Calculated properties

## bixbyite scandium(III) oxide, Zr substitutional on Sc, charge +1, on the Sc site with 6 O at 2.08 to 2.16 Å, atom: Sc with 6 O at 2.08 to 2.16 Å, 3.3 Å from the defect
r2SCAN ΔSCF results
remark: such values missed their lab check, which had only other elements
core-level Sc 2p binding-energy shift (relative to the same site in the perfect crystal): 0.30 eV
core-level Sc 2p binding-energy shift (relative to the mean over Sc's sites in the perfect crystal): 0.38 eV
initial-state part of the Sc 2p shift (relative to the same site in the perfect crystal): 0.30 eV
final-state (screening) part of the Sc 2p shift (relative to the same site in the perfect crystal): 0.00 eV